HISS predicts that an extra F atom at the dangling bond of a Si atom bound to three C atoms in the vicinity of the SiO₂/4H-SiC(112̄0) interface (0.8 Å into the 4H-SiC from interface 1) (remark: one site in one model; a lower structure may be missing; the same calculation in HSE06 missed its lab check) has an ε(+2/+1) − E_VBM, 4H-SiC of 0.26 eV and an ε(+1/0) − E_VBM, 4H-SiC of 0.83 eV.